Calculated properties

Q: What does ωB97M-V/SMD//B3LYP-D4 with no outer waters give for the aqueous conversion of [Sr(C10H12N2O8)(H2O)3]²⁻ (tricapped trigonal prismatic, singlet, ligand bound by 2 amine N and 4 carboxyl O) to [Sr(C10H12N2O8)(H2O)]²⁻ (pentagonal bipyramidal, singlet, ligand bound by 2 amine N and 4 carboxyl O) (balanced by liquid water; ligand, in any protonation state: ethylenediaminetetraacetate) (remark: not checked against measurements)?
A: The ΔG° at 25 °C is -14.4 kJ/mol.

Q: What does LDA give for wurtzite AlN with Mg on 8.33% of the cation sites and Si on 8.33% of the cation sites ((0001) film at -2% biaxial strain, one quasi-random Al40Mg4Si4N48 cell, uniform polarization reversal through the layered hexagonal structure) (remark: not checked against measurements)?
A: The ferroelectric switching barrier is 553.8 meV per formula unit, the ΔE between final and initial polarization states, E_final − E_initial, with dopants kept on their original sites is 1.9 meV per formula unit and the spontaneous polarization Ps (half the switched charge along c) is 146.5 μC/cm².

Q: What does HSE06 on r2SCAN geometries give for an O atom (bonded to 2 In and 2 Zn; 3.44 Å from the defect) at an O vacancy (charge +2; the missing O was bonded to 1 In and 3 Zn; nearest metals Zn at 1.8 Å, Zn at 2.0 Å, Zn at 2.2 Å, In at 2.4 Å and Ga at 3.5 Å) in amorphous mixed oxide of indium, gallium and zinc in the atomic proportions 1:1:4 (remark: such values missed their lab check; a learned potential made the glass)?
A: The ¹⁷O C_Q is -2.07 MHz.

Q: What does r2SCAN give for a freestanding 1.94-nm-thick (001)-oriented thin film of ZrAl3 (I4/mmm) (D0₂₃, 13 layers, double-sided Al termination with the cleavage plane 2.14 Å above the next Al/Zr layer, 300 K, conduction along [010], sphere-projected per atom)?
A: The relative contribution of atomic layer 1 from the top (aluminum) to the ballistic conductance is 9.5 %, the relative contribution of atomic layer 2 from the top (aluminum) to the ballistic conductance is 1.7 %, the relative contribution of atomic layer 3 from the top (zirconium) to the ballistic conductance is 17.0 %, the relative contribution of atomic layer 4 from the top (aluminum) to the ballistic conductance is 4.0 %, the relative contribution of atomic layer 5 from the top (zirconium) to the ballistic conductance is 14.6 % and the relative contribution of atomic layer 6 from the top (aluminum) to the ballistic conductance is 1.7 %.

Task: estimate the r2SCAN+rVV10//rev-vdW-DF2 result for SiH3N(CH3)2 adsorbed on Si-terminated tetragonal MoSi2(112) precovered with 8.1 CO per nm² (1.24 nm² cell) (remark: the same calculation in rev-vdW-DF2 missed its lab check on clean surfaces; the surface itself rearranges; the layer rearranges into a lower form than its reference; the layer has a lower arrangement that the search missed; may include a further rebuilding of the surface; it binds differently on the clean surface).
Answer: change in adsorption energy relative to the clean surface (positive = weaker binding) 0.97 eV

Q: What does RPBE//rev-vdW-DF2 give for the reaction Rh(C2H4)2(acac)* → Rh(C2H4)(acac)* + C2H4* on Rh(111) precovered with 6.4 CH3 per nm² (1.57 nm² cell, acac: acetylacetonate) (remark: a lower path may have been missed; DFT didn't follow the whole path)?
A: The apparent activation barrier, referenced to the gas-phase reactant is 3.73 eV.

Task: estimate the r2SCAN result for a Zn atom (neighbours O at 1.87, 1.91 and 2.06 Å; nearest metal Ga at 2.66 Å; 1.68 Å from the defect) at an O vacancy with one H 3.4 Å away (charge 0; as H on metal; the missing O was bonded to 1 Ga and 3 Zn; the metals nearest to the vacant site are Zn at 1.7 Å, Ga at 1.8 Å, Zn at 2.0 Å, In at 3.2 Å and Ga at 3.5 Å) in amorphous mixed oxide of indium, gallium and zinc in the atomic proportions 3:2:1 (remark: not checked against measurements; a learned potential made the glass; the isotropic part lacks core polarization; this form is never the stable one in HSE06).
Answer: zinc-67 isotropic hyperfine constant 146 MHz, smallest-magnitude ⁶⁷Zn A-tensor principal component 132 MHz, ⁶⁷Zn hyperfine principal value (intermediate in magnitude) 139 MHz and ⁶⁷Zn hyperfine principal value (largest in magnitude) 167 MHz

Task: estimate the DD-PBE0 on r2SCAN geometries result for an Ru atom dissolved interstitially in amorphous TeO2 (in charge state +2, EF = (E_VBM + E_CBM)/2, averaged over the most favourable site per cell) (remark: not checked against measurements; a learned potential made the glass).
Answer: solution energy relative to an isolated Ru atom -4.21 eV

Task: estimate the RPA@PBEsol//r2SCAN+rVV10 result for the reaction O(surface) + 2 HF(g) → 2 F(surface) + H2O(g) on F-substituted rutile SnO2(110) (initially bare, 2.3 O/nm² replaced, 2 F per O) (1.29 nm² surface cell) (remark: not checked against measurements; sensitive to the slab's thickness).
Answer: average reaction energy from zero to this coverage -1.82 eV

Q: What does transition-state theory with Eckart tunneling on ωB97M-V//ωB97X-D3(BJ) give for the vapor-phase conversion of MoO2F2 and SiCl4 into MoO2ClF and SiCl3F by exchange of ligands (remark: not checked against measurements)?
A: The log10(k∞/cm³ molecule⁻¹ s⁻¹) at 100 °C is -23.8, the log10(k∞/cm³ molecule⁻¹ s⁻¹) at 200 °C is -21.9, the log10(k∞/cm³ molecule⁻¹ s⁻¹) at 300 °C is -20.6 and the log10(k∞/cm³ molecule⁻¹ s⁻¹) at 400 °C is -19.7.

Task: estimate the HSE06 ΔSCF on r2SCAN geometries result for a Ga atom (neighbours O at 1.84, 1.86, 1.94, 2.11 and 2.17 Å; nearest metal Ga at 2.87 Å; 3.05 Å from the defect) at an O vacancy (charge +2; the missing O was bonded to 1 In and 2 Ga; nearest metals In at 2.4 Å, Ga at 2.4 Å, Zn at 2.7 Å, Zn at 2.8 Å and Zn at 3.0 Å) in amorphous mixed oxide of indium, gallium and zinc in the atomic proportions 1:2:1 (remark: not checked against measurements; a learned potential made the glass; without the cell's charged background, about 0.2 eV higher per unit of positive charge).
Answer: Ga 2p chemical shift in binding energy, referenced to the average of all Ga sites in the defect-free film 0.07 eV

Q: What does rev-vdW-DF2 give for the band of the rock of CH3 bonded to C (mixed with the rock of CH2 bonded to C and O; the highest in wavenumber of 3 such; one mode per cell) at the reacting site after the step O-H* + SiMe3(OEt) → O-SiMe2(OEt)* + CH4 on SiO2(101) (α-cristobalite, 4.9 single silanols/nm²) (cell area 1.6 nm²) (remark: such values missed their lab check in r2SCAN+rVV10; the product may have lower forms)?
A: The ν̃_harm is 1136 1/cm.

Task: estimate the PBEsol on HSE06 geometries result for Ga replacing Al neighboring Mg replacing Al in AlN (q = 0, S = 1/2, approximate Cs symmetry).
Answer: total aluminum spin population 0.01 electrons, total gallium spin population 0.00 electrons, total magnesium spin population 0.02 electrons and total nitrogen spin population 0.97 electrons

Q: What does CCSD(T)//ωB97X-D3(BJ) give for the gas-phase formation of ScH2Br and HBr from ScHBr2 and H2 by protonolysis (remark: the same calculation in ωB97M-V missed its lab check on transition metals' reaction enthalpies)?
A: The heat of reaction ΔH at 298 K is 221.8 kJ/mol.

Task: estimate the transition-state theory on r2SCAN+rVV10 result for the reaction Si-C + HCl → Si-Cl + H-C of one molecule with one Si-C bond in hydrogenated amorphous silicon carbide (SiC:H) with 42% H (modelled as Si40C44H60) (at one 1.92 Å bond picked as typical, with the attacked Si bonded to 4 C, and the leaving C to 2 H and 2 Si at angles of 103°, 109° and 120° to the bond) (remark: not checked against measurements; the glass is a bond-switching model; no tunnelling or back reaction).
Answer: lg A at 25 °C (prefactor A in s⁻¹, incl. ZPVE contribution) 14.0, base-10 logarithm of the unimolecular rate constant in s⁻¹ for reaction of the pre-reactive complex at 400 °C 10.3, log10 of the number of reactions per bond per second at 400 °C when equilibrated with the gas at 1 bar -16.2, lg A at 400 °C (prefactor A in s⁻¹, incl. ZPVE contribution) 13.5, base-10 logarithm of the unimolecular rate constant in s⁻¹ for reaction of the pre-reactive complex at 900 °C 11.5 and log10 of the number of reactions per bond per second at 900 °C when equilibrated with the gas at 1 bar -7.0

Task: estimate the PBEsol result for TaAl3 (I4/mmm) (D022 structure, in shear on (001) along [010], other stresses relaxed) (remark: the same calculation in r2SCAN missed its lab check; in r2SCAN an instability sets in before the peak).
Answer: ideal shear strength τ_max (first peak of true stress vs. strain) 17.8 GPa

Q: What does RPBE//rev-vdW-DF2 give for Mo((CH3)3CN)2Cl2* → Mo((CH3)3CN)Cl2* + (CH3)3CN* on Mo(110) with 11.4 O nm⁻² preadsorbed (surface cell area 1.75 nm²) (remark: the layer rearranges into a higher form than its reference, and a lower one may exist; it may split as it lands; the layer has a lower arrangement that the search missed; the reactant is unbound in this method, so this means little)?
A: The intrinsic activation energy of the surface step, from the adsorbed reactant is 0.80 eV.

Task: estimate the r2SCAN result for Sn at the W Σ3 (111) symmetric tilt GB with [1-10] tilt axis (bcc) (one segregated atom for every 0.70 nm² of boundary) (remark: this method missed its lab check).
Answer: E_seg,min (from a bulk W substitutional site, negative if bound) -1.68 eV

Q: What does r2SCAN+rVV10 give for a freestanding (101)-oriented ZrO2 thin film 8 cation layers thick, cut from the ferroelectric orthorhombic Pca2_1 phase (c as the polar axis, 3 surface oxygen exchanged one-for-one for NH on each side per 37 Å² cell) (remark: not checked against measurements; it may have no barrier to the lower form; only metastable)?
A: The effective coordination number in cation layer 1, counted from the positively polarized surface is 4.8, the effective coordination number in cation layer 2, counted from the positively polarized surface is 6.1, the effective coordination number in cation layer 3, counted from the positively polarized surface is 6.3, the effective coordination number in cation layer 4, counted from the positively polarized surface is 6.1, the effective coordination number in cation layer 5, counted from the positively polarized surface is 6.0 and the effective coordination number in cation layer 6, counted from the positively polarized surface is 6.6.

Q: What does PBEsol + non-self-consistent spin-orbit coupling on rescaled r2SCAN geometries give for a freestanding 0.57-nm-thick (001)-oriented thin film of TaP (I41md) (4 atomic layers thick, inequivalent surfaces, Ta-terminated top covered by an ordered nitrogen overlayer at 9 atoms nm⁻², T = 300 K, current ∥ the more conductive in-plane ⟨100⟩ axis) (remark: not checked against measurements)?
A: The ballistic-limit G/W (chemical potential shift Δμ = -0.2 eV) is 6.57 G₀/nm, the ballistic-limit G/W (chemical potential shift Δμ = -0.1 eV) is 7.51 G₀/nm, the ballistic-limit G/W (chemical potential shift Δμ = +0.1 eV) is 4.94 G₀/nm and the ballistic-limit G/W (chemical potential shift Δμ = +0.2 eV) is 4.28 G₀/nm.

Q: What does ωB97M-V/SMD//B3LYP-D4 give for the transition state in the aqueous cleavage of the Si-O bond of Si(C2H5)(CH3)2-OSiH3 (a cluster model of a silylated oxide or low-k film) by acid hydrolysis with H3O⁺ (3 further explicit waters, etchant at 1 mol/L, direct path with no adduct; at this point: Si-O forms, Si-O breaks and 2 H transfers)?
A: The Wiberg bond index of the Si–O bond to the leaving group is 0.45, the IAO partial charge of the central Si is 1.50 e, the IAO partial charge of the leaving oxygen atom is -0.84 e and the Wiberg index of the developing Si···O bond is 0.16.

Q: What does RPBE+D4 give for C at the CSL interface of Ru(0001) with two graphene layers (1 solute per 0.82 nm², 13:16 surface-cell coincidence, twist 13.9°, graphene strain -1% and -1%) (remark: the same calculation in r2SCAN missed its lab check; an idealized interface, with no sites tried inside the graphene; its dispersion energy is unsure; its electronic state is unsure)?
A: The W_sep(with solute) − W_sep(clean) per solute atom (Rice-Wang, solute on the graphene fracture surface) is 5.41 eV.

Task: estimate the RPBE//rev-vdW-DF2 result for SiBr3I(ads) → SiBr3(ads) + I(ads) on C54-TiSi2(131) (Si/Ti termination, a < b < c) (remark: not checked against measurements; an adsorbate has partly split).
Answer: ΔE_rxn (species adsorbed separately) -1.40 eV

Q: What does LAK on r2SCAN geometries give for an O atom (bonded to 1 Ga and 3 Zn; 3.51 Å from the defect) at an O vacancy holding two H (charge 0; as two H on metals; the missing O was bonded to 1 Ga and 3 Zn; nearest metals Ga at 1.6 Å, Zn at 2.1 Å, Zn at 2.2 Å, Zn at 3.0 Å and Zn at 3.5 Å) in amorphous ternary oxide containing gallium and zinc in a mole ratio of 1 to 5 (remark: such values missed their lab check; a learned potential made the glass; includes a lasting rearrangement of the glass)?
A: The ¹⁷O C_Q is 2.04 MHz.